First-principles data

A neutral missing N atom (v_N) in CN3Zr4 (Pm-3m, no. 221) (N-rich regime) was studied in r2SCAN, where its formation energy of the unrelaxed defect equals 4.01 eV and its net magnetic moment change Δμ equals 0.0 μ_B. perovskite-type BLuRh3(100) surface (top layer Rh2B, then LuRh) was studied in r2SCAN, where its work function equals 5.32 eV. Within r2SCAN, AlCu(001) surface (P21/m, no. 11) (top layer half a plane of Al, then Al and Cu and, on the other side, top layer half a plane of Al, then Cu) is found to have a mean surface energy γ of 1.67 J m⁻² and a directionally averaged mean tensile surface stress f of 2.3 N/m. Within r²SCAN+rVV10 with HSE06 band edges, a missing Ba atom (v_Ba) in As2Ba (P21/c, no. 14) (lattice site 2a (0 0 0), growth environment most favourable for its incorporation) (remark: The perfect crystal gains by a distortion that a defect or a carrier set off in another calculation, so it is probably unstable at 0 K, and these numbers are for the undistorted form) is found to have an energy of defect formation with the Fermi level at the gap centre of 1.08 eV.